We ran r2SCAN on Zn23Y6P (space group Fm-3m) and found that its intraband plasma frequency is 3.25 eV, its rms Fermi velocity ⟨v_F²⟩^(1/2) is 4.80 ×10⁵ m/s and its interconnect figure of merit ρλ is 24.0 ×10⁻¹⁶ Ω m².
We ran r2SCAN on SnIn3 (space group Fm-3m) and found that its intraband plasma frequency is 9.60 eV, its rms Fermi velocity ⟨v_F²⟩^(1/2) is 14.2 ×10⁵ m/s and its interconnect figure of merit ρλ is 7.91 ×10⁻¹⁶ Ω m².